First-principles data

harmonic transition-state theory on r²SCAN+rVV10//rev-vdW-DF2 gives CH₂CHCH₂* dissociation to CH₂CHCH* + H* on the IrAl(110) surface exposing both Al and Ir (remark: the same calculation in rev-vdW-DF2 missed its lab check on barriers) a log10 of the forward rate constant in s⁻¹ (200 °C) of 5.1, a log10 of the forward rate constant in s⁻¹ (300 °C) of 6.5, a log10 of the forward rate constant in s⁻¹ (400 °C) of 7.5 and a log10 of the backward rate constant in s⁻¹ (300 °C, per site at unit coverages) of 6.7.